r²SCAN gives CdLi2Se2SiTe2 (No. 42) a heat of formation of -0.8 eV/atom.
GGA-PBEsol predicts that In2N4ScY (No. 12) has a heat of formation of -0.9 eV/atom.